Calculated properties

[SOGGA] LiBa₂TiO₆ in Fm3̄m, no. 225 (remark: doubtful): longitudinal speed of sound in a polycrystal = 4.894 km/s, transverse speed of sound in a polycrystal = 2.349 km/s, elastic Debye temperature = 336.0 K
[HSE06] VMo₂Mn in F4̄3m, no. 216: longitudinal speed of sound in a polycrystal = 7.040 km/s, transverse speed of sound in a polycrystal = 3.926 km/s, elastic Debye temperature = 545.8 K
[PBEsol] LaScNiCu in Amm2, no. 38: longitudinal speed of sound in a polycrystal = 3.881 km/s, transverse speed of sound in a polycrystal = 1.919 km/s, elastic Debye temperature = 237.5 K
[PBEsol] TiGeN2O in Cc: longitudinal speed of sound in a polycrystal = 6.133 km/s, transverse speed of sound in a polycrystal = 3.276 km/s, elastic Debye temperature = 437.8 K
[PBEsol] BaMgAg₂Au in Imm2, no. 44: longitudinal speed of sound in a polycrystal = 3.088 km/s, transverse speed of sound in a polycrystal = 1.431 km/s, elastic Debye temperature = 166.6 K
[PET-OMAD-S (machine-learned potential)] IrRhAgGa in F-43m: longitudinal speed of sound in a polycrystal = 4.511 km/s, transverse speed of sound in a polycrystal = 1.943 km/s, elastic Debye temperature = 268.9 K
[PBEsol] Ba2MgCdGa6 in C222: longitudinal speed of sound in a polycrystal = 3.914 km/s, transverse speed of sound in a polycrystal = 2.298 km/s, elastic Debye temperature = 266.9 K
[PBEsol] LaAg3Zn in Cm: longitudinal speed of sound in a polycrystal = 3.380 km/s, transverse speed of sound in a polycrystal = 1.299 km/s, elastic Debye temperature = 160.5 K
[PBEsol] Sr₃CaRh₆Zn₂ in R3m, no. 160: longitudinal speed of sound in a polycrystal = 4.454 km/s, transverse speed of sound in a polycrystal = 2.185 km/s, elastic Debye temperature = 277.5 K
[MACE-MPA-0 (machine-learned potential)] MgY₃O in Pm3̄m, no. 221: longitudinal speed of sound in a polycrystal = 5.356 km/s, transverse speed of sound in a polycrystal = 3.056 km/s, elastic Debye temperature = 356.8 K
[PBEsol] CoAu3 in P4/mmm (remark: not the ground state): longitudinal speed of sound in a polycrystal = 3.612 km/s, transverse speed of sound in a polycrystal = 1.459 km/s, elastic Debye temperature = 197.4 K
[PBEsol] MoWRh4Cu2 in Cmmm (remark: doubtful: it relaxed to a cell whose proportions differ from the given one's by over 8%): longitudinal speed of sound in a polycrystal = 5.841 km/s, transverse speed of sound in a polycrystal = 3.008 km/s, elastic Debye temperature = 421.9 K
[PBEsol] AuAlSeS in P1̄, no. 2: longitudinal speed of sound in a polycrystal = 4.095 km/s, transverse speed of sound in a polycrystal = 2.142 km/s, elastic Debye temperature = 262.6 K
[PBEsol] CaNiAg in Imma, no. 74: longitudinal speed of sound in a polycrystal = 4.519 km/s, transverse speed of sound in a polycrystal = 2.343 km/s, elastic Debye temperature = 299.1 K
[r2SCAN] In5P3As2 in Imm2: longitudinal speed of sound in a polycrystal = 4.599 km/s, transverse speed of sound in a polycrystal = 2.529 km/s, elastic Debye temperature = 280.4 K
[PET-OMat-S (machine-learned potential)] Al₃Ga₂NPAs₃ in Cm, no. 8: longitudinal speed of sound in a polycrystal = 5.853 km/s, transverse speed of sound in a polycrystal = 3.397 km/s, elastic Debye temperature = 412.7 K
[PET-OMAD-S (machine-learned potential)] double perovskite Ba₂ZnWO₆: longitudinal speed of sound in a polycrystal = 5.238 km/s, transverse speed of sound in a polycrystal = 2.740 km/s, elastic Debye temperature = 385.5 K
[PET-OMAD-S (machine-learned potential)] Ba3MgO in Pm-3m: longitudinal speed of sound in a polycrystal = 2.992 km/s, transverse speed of sound in a polycrystal = 1.399 km/s, elastic Debye temperature = 145.6 K
[PET-OMAD-S (machine-learned potential)] MgTiIrZn in F4̄3m, no. 216: longitudinal speed of sound in a polycrystal = 4.706 km/s, transverse speed of sound in a polycrystal = 2.236 km/s, elastic Debye temperature = 304.7 K
[PET-OMat-S (machine-learned potential)] Tl₃TaTe₄ in I4̄3m, no. 217: longitudinal speed of sound in a polycrystal = 1.643 km/s, transverse speed of sound in a polycrystal = 0.637 km/s, elastic Debye temperature = 64.13 K
[PBEsol] HfNbSi in Ima2, no. 46: longitudinal speed of sound in a polycrystal = 5.823 km/s, transverse speed of sound in a polycrystal = 3.478 km/s, elastic Debye temperature = 445.9 K
[PBEsol] Zr₂Co₂Ag in Immm, no. 71: longitudinal speed of sound in a polycrystal = 4.861 km/s, transverse speed of sound in a polycrystal = 2.024 km/s, elastic Debye temperature = 270.8 K
[PBEsol] Mn₂WSi in Ama2, no. 40: longitudinal speed of sound in a polycrystal = 6.321 km/s, transverse speed of sound in a polycrystal = 3.309 km/s, elastic Debye temperature = 480.7 K
[PET-OMat-S (machine-learned potential)] CaZrRhAl in F4̄3m, no. 216: longitudinal speed of sound in a polycrystal = 5.014 km/s, transverse speed of sound in a polycrystal = 2.508 km/s, elastic Debye temperature = 316.1 K
[PBEsol] CaFe₃ZnAl in P2/m, no. 10: longitudinal speed of sound in a polycrystal = 5.724 km/s, transverse speed of sound in a polycrystal = 3.342 km/s, elastic Debye temperature = 446.7 K
[PBEsol] MgB₂SeS₃ in Cm, no. 8: longitudinal speed of sound in a polycrystal = 4.799 km/s, transverse speed of sound in a polycrystal = 2.761 km/s, elastic Debye temperature = 351.4 K
[PBEsol] Ga4SiGeSe2 in I-4: longitudinal speed of sound in a polycrystal = 4.658 km/s, transverse speed of sound in a polycrystal = 2.635 km/s, elastic Debye temperature = 305.6 K
[PBEsol] NbTi₂Mo₃ in Amm2, no. 38: longitudinal speed of sound in a polycrystal = 5.491 km/s, transverse speed of sound in a polycrystal = 2.306 km/s, elastic Debye temperature = 310.0 K
[PET-MAD-S 1.6 (machine-learned potential)] MgTiF6 in Fm-3m: longitudinal speed of sound in a polycrystal = 7.167 km/s, transverse speed of sound in a polycrystal = 4.014 km/s, elastic Debye temperature = 549.2 K
[MACE-MPA-0 (machine-learned potential)] BaPbGe₂O₆ in Fm3̄m, no. 225: longitudinal speed of sound in a polycrystal = 5.950 km/s, transverse speed of sound in a polycrystal = 3.385 km/s, elastic Debye temperature = 485.0 K
[PBEsol] Y₆InBiCO in F4̄3m, no. 216: longitudinal speed of sound in a polycrystal = 4.812 km/s, transverse speed of sound in a polycrystal = 2.800 km/s, elastic Debye temperature = 329.9 K
[PBEsol] Ir₁₀NiAg in I4/mmm, no. 139: longitudinal speed of sound in a polycrystal = 5.268 km/s, transverse speed of sound in a polycrystal = 2.980 km/s, elastic Debye temperature = 409.6 K